First-principles data

We ran rev-vdW-DF2 on the reaction AlCpI* → AlI* + (Cp)* on Al-terminated Ni2Al3(10-11) (remark: this method missed its lab check; the barrier may be far too high, as the top wasn't joined to the reactant; no saddle, as the path falls straight to the products) and found that its energy of the highest point on the proposed path relative to the adsorbed reactant is 0.28 eV.
When AlH(CH3)2* → AlH(CH3)* + CH3* on Br-precovered (8.6 nm⁻²) Al/Sc-terminated Al3Sc(111) (periodic surface cell of 1.16 square nanometres) is calculated with optB88-vdW//rev-vdW-DF2 (remark: the same calculation in rev-vdW-DF2 missed its lab check on clean surfaces' barriers; no saddle, and the path may rise further), the energy of the highest point on the proposed path relative to the adsorbed reactant is 1.80 eV and the maximum energy along the proposed reaction path, relative to the gas-phase reactant is 0.92 eV.
We ran optB88-vdW//rev-vdW-DF2 on the reaction Al(C2H5)(dmap)* → Al(dmap)* + C2H5* on Al-terminated NiAl(100) (dmap: 1-dimethylamino-2-propoxide) (remark: the same calculation in rev-vdW-DF2 missed its lab check; the barrier may be far too high, as the path may not begin at the reactant's lowest pose; no saddle, as the path falls straight to the products) and found that its energy of the highest point on the proposed path relative to the adsorbed reactant is 0.29 eV.
We ran RPBE//rev-vdW-DF2 on the reaction Ir(hfac)* → Ir* + hfac* on Ir(100) (hfac: hexafluoroacetylacetonate) (remark: an earlier saddle may be higher; no saddle was found on the path) and found that its energy of the highest point on the proposed path relative to the adsorbed reactant is 0.66 eV.
When H2(ads) → 2 H(ads) on the Ru(10-15) surface with a preadsorbed PhEt coverage of 2.4 nm⁻² (1.69 nm² cell, PhEt: ethylbenzene) is calculated with rev-vdW-DF2 (remark: this method missed its lab check on clean surfaces' barriers; an adsorbed state may be short-lived; it may split as it lands; getting through the layer probably has a higher barrier; no saddle, as the path falls straight to the products), the energy of the highest point on the proposed path relative to the adsorbed reactant is 0.16 eV.
We ran r²SCAN+rVV10//rev-vdW-DF2 on Ta(CH3)3Cl2(ads) → Ta(CH3)3Cl(ads) + Cl(ads) on Si-terminated TaSi2(10-12) at an Cl precoverage of 7.9 nm⁻² (periodic surface cell of 1.53 square nanometres) (remark: the same calculation in rev-vdW-DF2 missed its lab check on clean surfaces' barriers; the surface itself rearranges; the layer rearranges into a lower form than its reference; the layer has a lower arrangement that the search missed; counts from the reactant's rearranged layer; the top may be too high, as its layer is in a higher form than the reactant's; may include a further rebuilding of the surface; no saddle was found on the path) and found that its energy of the highest point on the proposed path relative to the adsorbed reactant is 1.29 eV.
When SiHI2(ads) → SiHI(ads) + I(ads) on TiSi(210) (Si termination, b < c < a setting) is calculated with r²SCAN+rVV10//rev-vdW-DF2 (remark: the same calculation in rev-vdW-DF2 missed its lab check; a bond is so stretched that an adsorbate may be little more than its pieces; no saddle, as the path falls straight to the products), the energy of the highest point on the proposed path relative to the adsorbed reactant is 0.03 eV.
When *HCOOH → *COOH + *H on Mo(321) predosed with iodine to 5.4 atoms nm⁻² (periodic surface cell of 1.11 square nanometres) is calculated with r²SCAN+rVV10//rev-vdW-DF2 (remark: the same calculation in rev-vdW-DF2 missed its lab check on clean surfaces' barriers; the layer rearranges into a higher form than its reference, and a lower one may exist; no saddle, as the path falls straight to the products), the energy of the highest point on the proposed path relative to the adsorbed reactant is 0.33 eV and the maximum energy along the proposed path relative to the separately adsorbed products is 0.94 eV.
When the reaction Al(CH3CH(CH2)CH3)3* → Al(CH3CH(CH2)CH3)2* + CH3CH(CH2)CH3* on Al-terminated θ-CuAl2(001) precovered with 1.6 hfac per nm² (1.83 nm² cell, hfac: hexafluoroacetylacetonate) is calculated with r²SCAN+rVV10//rev-vdW-DF2 (remark: the same calculation in rev-vdW-DF2 missed its lab check on clean surfaces' barriers; the surface itself rearranges; it may split as it lands; the barrier may be far too high, as the top wasn't joined to the reactant; no saddle, as the path falls straight to the products), the energy of the highest point on the proposed path relative to the adsorbed reactant is 0.03 eV.
We ran RPBE//rev-vdW-DF2 on the reaction Co(tmeda)* → Co* + tmeda* on Si-terminated CoSi2(111) precovered with 2.7 Co per nm² (1.12 nm² cell, tmeda: tetramethylethylenediamine) (remark: the barrier may be far too high, as the path may not begin at the reactant's lowest pose; the barrier may be far too high, as the top wasn't joined to the reactant; no saddle, as the path falls straight to the products) and found that its energy of the highest point on the proposed path relative to the adsorbed reactant is 0.87 eV and its maximum energy along the proposed path relative to the separately adsorbed products is 0.90 eV.
When Al(CH3)I* → Al(CH3)* + I* over the clean Al-terminated D023-ZrAl3(110) surface is calculated with RPBE//rev-vdW-DF2 (remark: no saddle was found on the path; the top lies below the separated reactants or products), the energy of the highest point on the proposed path relative to the adsorbed reactant is -0.07 eV.
We ran optB88-vdW//rev-vdW-DF2 on the reaction Hf(cyclo[CCHCHCHCH])(N(CH3)2)3* → Hf(N(CH3)2)3* + cyclo[CCHCHCHCH]* on Hf/N-terminated HfN(100) (remark: the same calculation in rev-vdW-DF2 missed its lab check; an adsorbate's ring lies on the surface, and has nearly left its metal; no saddle was found on the path; the top lies below the separated reactants or products) and found that its energy of the highest point on the proposed path relative to the adsorbed reactant is 0.63 eV.
When the reaction RuCl2(CO)3* → RuCl(CO)3* + Cl* on Al-terminated RuAl(100) precovered with 1.9 CH3CH(CH2)CH3 per nm² (1.07 nm² cell) is calculated with optB88-vdW//rev-vdW-DF2 (remark: the same calculation in rev-vdW-DF2 missed its lab check on clean surfaces' barriers; it may split as it lands; no saddle was found on the path; the top lies below the separated reactants or products), the energy of the highest point on the proposed path relative to the adsorbed reactant is -0.02 eV.